Computed values

Calculations on AsB3Ga3N5 (Cm, monoclinic) (+1.6% uniaxial strain along [100]) with PBEsol (remark: doubtful) yield a hole eff. mass (directional harmonic avg.) of 0.391 m_e.
Calculations on Al6Sb5Bi (P-4m2) with optB88-vdW yield a hole eff. mass (directional harmonic avg.) of 0.142 m_e.
With PBEsol, we obtain for O6Pb2TiZr (P4/mmm, tetragonal) (on the lattice of Ba2ZrTiO6) a hole eff. mass (directional harmonic avg.) of 0.453 m_e.
With PBE+D3(BJ), we obtain for lithium formate monohydrate (LiCH3O3) (-1.5% biaxial strain in the (001) plane, other dimensions held) (remark: doubtful) a hole eff. mass (directional harmonic avg.) of 4.973 m_e.